Computed values

formula & system & method & remark & result \\
\hline
otherwise hydrogen-terminated Si(001) 2x1 surface with rebonded SB-type steps & reaction GeH4(g) → GeH3* + H* (dissociative adsorption) at two neighbouring rebonded atoms at a step's foot (bare Ge and bare Ge), 4.73 nm² simulation cell & transition-state theory on r2SCAN+rVV10 & this method missed its lab check on barriers & log10 of the rate of crossing the barrier in s⁻¹ (from the gas at 1 Torr, per free site, 400 °C) 3.9; log10 of the rate of crossing the barrier in s⁻¹ (from the gas at 1 Torr, per free site, 600 °C) 3.8; log10 of the rate of crossing the barrier in s⁻¹ (from the gas at 1 Torr, per free site, 800 °C) 3.7; log10 of the rate of crossing the barrier in s⁻¹ (from the gas at 1 Torr, per free site, 1000 °C) 3.7; log10 of the rate constant of crossing the barrier in s⁻¹ (from the adsorbed state, 400 °C) 11.2; log10 of the rate constant of crossing the barrier in s⁻¹ (from the adsorbed state, 600 °C) 11.4 \\
Si(111), with one H on each top Si atom & etch step (*Si)SiH3 + H2O(g) → *SiH + SiH3(OH)(g) (H2O breaking the last Si-Si back bond), 1.15 nm² cell & transition-state theory on HSE06-D3(BJ)//r2SCAN+rVV10 & r2SCAN+rVV10 missed its lab check on barriers & log10 of the rate of crossing the barrier in s⁻¹ (from the gas at 1 Torr, per free site, 25 °C) -20.0; log10 of the rate of crossing the barrier in s⁻¹ (from the gas at 1 Torr, per free site, 250 °C) -10.4; log10 of the rate of crossing the barrier in s⁻¹ (from the gas at 1 Torr, per free site, 600 °C) -5.3; log10 of the rate constant of crossing the barrier in s⁻¹ (from the adsorbed state, 25 °C) -13.4 \\
amorphous SiO$_{2}$ surface bearing 4.1 OH groups per nm² & reaction O-H* + SiCl4 → O-SiCl3* + HCl (first ligand exchange), 1.45 nm² simulation cell & transition-state theory on rev-vdW-DF2//r2SCAN+rVV10 & r2SCAN+rVV10 missed its lab check on barriers; one patch of a glass that a learned potential made & log10 of the rate of crossing the barrier in s⁻¹ (from the gas at 1 Torr, per free site, 100 °C) -8.0; log10 of the rate of crossing the barrier in s⁻¹ (from the gas at 1 Torr, per free site, 200 °C) -6.2; log10 of the rate of crossing the barrier in s⁻¹ (from the gas at 1 Torr, per free site, 300 °C) -5.1; log10 of the rate of crossing the barrier in s⁻¹ (from the gas at 1 Torr, per free site, 400 °C) -4.3; log10 of the rate constant of crossing the barrier in s⁻¹ (from the adsorbed state, 100 °C) -3.9; log10 of the rate constant of crossing the barrier in s⁻¹ (from the adsorbed state, 200 °C) -0.8 \\
clean Si(001)-2×1, with one C atom in the nearest like top site that isn't bonded to the site & reaction SiH4(g) → SiH3* + H* (dissociative adsorption) at the two atoms of one dimer (bare Si and bare Si), 2.36 nm² cell & transition-state theory on HSE06-D3(BJ)//r2SCAN+rVV10 & r2SCAN+rVV10 missed its lab check on barriers & log10 of the rate of crossing the barrier in s⁻¹ (from the gas at 1 Torr, per free site, 400 °C) 4.2; log10 of the rate of crossing the barrier in s⁻¹ (from the gas at 1 Torr, per free site, 600 °C) 4.0; log10 of the rate of crossing the barrier in s⁻¹ (from the gas at 1 Torr, per free site, 800 °C) 3.8; log10 of the rate of crossing the barrier in s⁻¹ (from the gas at 1 Torr, per free site, 1000 °C) 3.8; log10 of the rate constant of crossing the barrier in s⁻¹ (from the adsorbed state, 400 °C) 10.5; log10 of the rate constant of crossing the barrier in s⁻¹ (from the adsorbed state, 600 °C) 10.8 \\
(111) surface of diamond covered with hydrogen except at the reaction site & reaction H(g) + CH3* → CH2* + H2(g) (abstraction by a radical) at a surface C atom, neighbouring C site occupied by H, cell area 0.88 nm² & transition-state theory on RPBE//r2SCAN+rVV10 & r2SCAN+rVV10 missed its lab check on barriers & log10 of the rate of crossing the barrier in s⁻¹ (from the gas at 1 Torr, per free site, 700 °C) 3.7; log10 of the rate of crossing the barrier in s⁻¹ (from the gas at 1 Torr, per free site, 900 °C) 4.0; log10 of the rate of crossing the barrier in s⁻¹ (from the gas at 1 Torr, per free site, 1100 °C) 4.2 \\
bare MgO(100) & etch step CF3I(g) → CF3 (on 2 Mg and 1 O) + I (on 2 Mg) (CF3I breaking its C-I bond), 1.41 nm² cell & transition-state theory on HSE06-D3(BJ)//r2SCAN+rVV10 & not checked against measurements; a lower path may exist & log10 of the rate of crossing the barrier in s⁻¹ (from the gas at 1 Torr, per free site, 25 °C) -31.3; log10 of the rate of crossing the barrier in s⁻¹ (from the gas at 1 Torr, per free site, 250 °C) -17.3; log10 of the rate of crossing the barrier in s⁻¹ (from the gas at 1 Torr, per free site, 600 °C) -9.6; log10 of the rate constant of crossing the barrier in s⁻¹ (from the adsorbed state, 25 °C) -28.2; log10 of the rate constant of crossing the barrier in s⁻¹ (from the adsorbed state, 250 °C) -10.7; log10 of the rate constant of crossing the barrier in s⁻¹ (from the adsorbed state, 600 °C) -1.4 \\
β-Si$_{3}$N$_{4}$(0001) slab capped with 6.0 NH$_{2}$/nm² and 6.0 NH/nm² & etch step (*N)2(*NH)SiF + H2S(g) → (*N)2SiF(SH)···*NH2 (H2S adding across the Si-N back bond (to *NH)), lateral cell size: 1.50 nm² & transition-state theory on RPBE//r2SCAN+rVV10 & r2SCAN+rVV10 missed its lab check on barriers & log10 of the rate of crossing the barrier in s⁻¹ (from the gas at 1 Torr, per free site, 25 °C) -28.5; log10 of the rate of crossing the barrier in s⁻¹ (from the gas at 1 Torr, per free site, 250 °C) -15.6; log10 of the rate of crossing the barrier in s⁻¹ (from the gas at 1 Torr, per free site, 600 °C) -8.7 \\
clean Si(001)-(2×1) & reaction SiH4(g) → SiH3* + H* (dissociative adsorption; SiH3 goes to the Si atom and H to the Ga atom) at the two atoms of one dimer (bare Si and bare Ga), 2.36 nm² simulation cell & transition-state theory on rev-vdW-DF2//r2SCAN+rVV10 & r2SCAN+rVV10 missed its lab check on barriers; a lower path may exist & log10 of the rate of crossing the barrier in s⁻¹ (from the gas at 1 Torr, per free site, 400 °C) 0.3; log10 of the rate of crossing the barrier in s⁻¹ (from the gas at 1 Torr, per free site, 600 °C) 1.1; log10 of the rate of crossing the barrier in s⁻¹ (from the gas at 1 Torr, per free site, 800 °C) 1.6; log10 of the rate of crossing the barrier in s⁻¹ (from the gas at 1 Torr, per free site, 1000 °C) 1.9; log10 of the rate constant of crossing the barrier in s⁻¹ (from the adsorbed state, 400 °C) 7.2; log10 of the rate constant of crossing the barrier in s⁻¹ (from the adsorbed state, 600 °C) 8.4 \\
F-terminated α-Al$_{2}$O$_{3}$(0001) (15.3 F/nm²) & ligand transfer F* + GeCl4 → Cl* + GeFCl3, which hands Cl to a top Al atom (originally bonded to 3 O and 3 F), in-plane supercell area: 1.37 nm2 & transition-state theory on HSE06-D3(BJ)//r2SCAN+rVV10 & r2SCAN+rVV10 missed its lab check on barriers; a lower path may exist; a surface atom is also pulled from its site & log10 of the rate of crossing the barrier in s⁻¹ (from the gas at 1 Torr, per free site, 150 °C) -35.1; log10 of the rate of crossing the barrier in s⁻¹ (from the gas at 1 Torr, per free site, 250 °C) -28.1; log10 of the rate of crossing the barrier in s⁻¹ (from the gas at 1 Torr, per free site, 350 °C) -23.3; log10 of the rate constant of crossing the barrier in s⁻¹ (from the adsorbed state, 150 °C) -28.5; log10 of the rate constant of crossing the barrier in s⁻¹ (from the adsorbed state, 250 °C) -20.7; log10 of the rate constant of crossing the barrier in s⁻¹ (from the adsorbed state, 350 °C) -15.3 \\
clean (101) surface of anatase TiO$_{2}$ & ligand transfer O* + SO2Cl2 → O-SO2Cl* + Cl*, which hands Cl to a top Ti atom (originally bonded to 5 O), in-plane supercell area: 1.55 nm2 & transition-state theory on rev-vdW-DF2//r2SCAN+rVV10 & not checked against measurements & log10 of the rate of crossing the barrier in s⁻¹ (from the gas at 1 Torr, per free site, 150 °C) -7.5; log10 of the rate of crossing the barrier in s⁻¹ (from the gas at 1 Torr, per free site, 250 °C) -6.0; log10 of the rate of crossing the barrier in s⁻¹ (from the gas at 1 Torr, per free site, 350 °C) -5.0; log10 of the rate constant of crossing the barrier in s⁻¹ (from the adsorbed state, 150 °C) -1.3; log10 of the rate constant of crossing the barrier in s⁻¹ (from the adsorbed state, 250 °C) 1.2; log10 of the rate constant of crossing the barrier in s⁻¹ (from the adsorbed state, 350 °C) 2.9 \\
H-covered Ge(110) & reaction Si2H6(g) + H* → SiH3* + SiH4(g) (exchange with a surface group; the molecule's Si atom gives one of its own H atoms to the leaving group, and takes the surface's) at a surface Ge atom, 1.36 nm² cell & transition-state theory on HSE06-D3(BJ)//r2SCAN+rVV10 & not checked against measurements & log10 of the rate of crossing the barrier in s⁻¹ (from the gas at 1 Torr, per free site, 300 °C) -9.4; log10 of the rate of crossing the barrier in s⁻¹ (from the gas at 1 Torr, per free site, 400 °C) -7.6; log10 of the rate of crossing the barrier in s⁻¹ (from the gas at 1 Torr, per free site, 500 °C) -6.2; log10 of the rate constant of crossing the barrier in s⁻¹ (from the adsorbed state, 300 °C) -2.1; log10 of the rate constant of crossing the barrier in s⁻¹ (from the adsorbed state, 400 °C) 0.1; log10 of the rate constant of crossing the barrier in s⁻¹ (from the adsorbed state, 500 °C) 1.8 \\
β-Ga$_{2}$O$_{3}$(010), hydroxylated, terminal OH 5.8 nm⁻², bridging OH 5.8 nm⁻² & reaction O-GaMe2* + N2O → O-GaMe(OMe)* + N2 (oxidant's insertion; following O-H* + GaMe3 → O-GaMe2* + CH4; the grafted Ga is bonded to one O and one OH of the surface), 1.37 nm² simulation cell & transition-state theory on rev-vdW-DF2//r2SCAN+rVV10 & not checked against measurements & log10 of the rate of crossing the barrier in s⁻¹ (from the gas at 1 Torr, per free site, 100 °C) -19.4; log10 of the rate of crossing the barrier in s⁻¹ (from the gas at 1 Torr, per free site, 200 °C) -14.6; log10 of the rate of crossing the barrier in s⁻¹ (from the gas at 1 Torr, per free site, 300 °C) -11.5; log10 of the rate of crossing the barrier in s⁻¹ (from the gas at 1 Torr, per free site, 400 °C) -9.2; log10 of the rate constant of crossing the barrier in s⁻¹ (from the adsorbed state, 100 °C) -12.7; log10 of the rate constant of crossing the barrier in s⁻¹ (from the adsorbed state, 200 °C) -7.2 \\
amorphous HfF$_{4}$ & ligand transfer F* + SiCl2(CH3)2 → Cl* + SiFCl(CH3)2, which hands Cl to a top Hf atom (originally bonded to 6 F), in-plane supercell area: 1.39 nm2 & transition-state theory on RPBE//r2SCAN+rVV10 & r2SCAN+rVV10 missed its lab check on barriers; one site of one small amorphous model & log10 of the rate of crossing the barrier in s⁻¹ (from the gas at 1 Torr, per free site, 150 °C) -12.5; log10 of the rate of crossing the barrier in s⁻¹ (from the gas at 1 Torr, per free site, 250 °C) -10.2; log10 of the rate of crossing the barrier in s⁻¹ (from the gas at 1 Torr, per free site, 350 °C) -8.5 \\